Simulation summary

Formula  Symmetry  Case  Theory  Remark  Result
Mo  Im-3m, No. 229  Sb on Mo's site at the 1/2⟨111⟩ screw dislocation, b = 1/2⟨111⟩, line direction ⟨111⟩, defect spacing of 8.1 Å along the line  RPBE on PBEsol geometries  the same calculation in r2SCAN missed its lab check in other metals  defect–dislocation interaction energy, with attraction counted as positive 0.67 eV
Si  Fd-3m, No. 227  interstitial Cu at the perfect 60° dislocation, Burgers vector 1/2⟨110⟩, line along ⟨110⟩, glide plane (111), core structure: glide set, with a 5/7 ring and its core atoms paired along the line, one defect per 15.4 Å of line  HSE06 on r²SCAN geometries  the same calculation in r2SCAN missed its lab check  dislocation binding energy for a Fermi level 0.23 eV above the valence band maximum, positive if attractive 0.43 eV; dislocation binding energy for a Fermi level 0.73 eV above the valence band maximum, positive if attractive 0.43 eV
GaN  P63mc  In on Ga's site at the threading edge (a-type) dislocation, Burgers vector 1/3⟨11-20⟩, line along [0001], glide plane (1-100), core structure: 5/7 ring, one defect per 10.4 Å of line  dielectric-dependent r²SCAN hybrid on r²SCAN geometries  the same calculation in r2SCAN missed its lab check in Si  segregation energy to the dislocation for charge state 0, sign chosen so that positive means attraction 1.00 eV
W  Im-3m  Ni on W's site at the 1/2⟨111⟩ edge dislocation, Burgers vector 1/2⟨111⟩, line along ⟨112⟩, glide plane (110), one defect per 7.7 Å of line  r²SCAN on PBEsol geometries  this method missed its lab check  defect–dislocation interaction energy, with attraction counted as positive 1.96 eV
Rh  Fm-3m, No. 225  interstitial Rh at the 1/2⟨110⟩ 60° dislocation, b = 1/2⟨110⟩, line direction ⟨110⟩, slip plane (111), defect spacing of 8.0 Å along the line  r²SCAN on PBEsol geometries  this method missed its lab check in other metals; may not be converged with the cell's size  defect–dislocation interaction energy, with attraction counted as positive 4.31 eV
GaAs  F-43m  interstitial H at the As core of the 90° Shockley partial, Burgers vector 1/6⟨112⟩, line along ⟨110⟩, glide plane (111), core structure: glide set, with the double-period reconstruction, one defect per 16.0 Å of line  HSE06 on r²SCAN geometries  the same calculation in r2SCAN missed its lab check in Si; includes the potential of a charged line, which depends on the cell  dislocation binding energy for a Fermi level 0.25 eV above the valence band maximum, positive if attractive 0.40 eV; dislocation binding energy for a Fermi level 1.11 eV above the valence band maximum, positive if attractive 2.02 eV
Cu  Fm-3m, No. 225  Y on Cu's site at the 1/2⟨110⟩ 60° dislocation, b = 1/2⟨110⟩, line direction ⟨110⟩, slip plane (111), defect spacing of 7.6 Å along the line  RPBE on PBEsol geometries  the same calculation in r2SCAN missed its lab check  defect–dislocation interaction energy, with attraction counted as positive 0.73 eV
Ir  Fm-3m, No. 225  Au on Ir's site at the 1/2⟨110⟩ edge dislocation, b = 1/2⟨110⟩, line direction ⟨112⟩, slip plane (111), defect spacing of 9.4 Å along the line  r²SCAN on PBEsol geometries  this method missed its lab check in other metals  defect–dislocation interaction energy, with attraction counted as positive 0.97 eV
SiC  P63mc  B on C's site at the C core of the basal 90° Shockley partial, 4H polytype, Burgers vector 1/3⟨1-100⟩, line along ⟨11-20⟩, glide plane (0001), core structure: glide set, with the single-period reconstruction, one defect per 12.3 Å of line  DFT-r2SCAN  this method missed its lab check in Si  segregation energy to the dislocation for charge state -1, sign chosen so that positive means attraction 1.11 eV; segregation energy to the dislocation for charge state +1, sign chosen so that positive means attraction 2.32 eV; segregation energy to the dislocation for charge state 0, sign chosen so that positive means attraction 1.86 eV
Ge  Fd-3m  Sb on Ge's site at the 30° Shockley partial, Burgers vector 1/6⟨112⟩, line along ⟨110⟩, glide plane (111), core structure: glide set, with its core atoms paired along the line, one defect per 16.1 Å of line  DFT-r2SCAN  this method missed its lab check in Si  segregation energy to the dislocation for charge state +1, sign chosen so that positive means attraction 0.19 eV
Al  Fm-3m, No. 225  P on Al's site at the 1/2⟨110⟩ edge dislocation, b = 1/2⟨110⟩, line direction ⟨112⟩, slip plane (111), defect spacing of 9.8 Å along the line  DFT-PBEsol  the same calculation in r2SCAN missed its lab check  defect–dislocation interaction energy, with attraction counted as positive 0.26 eV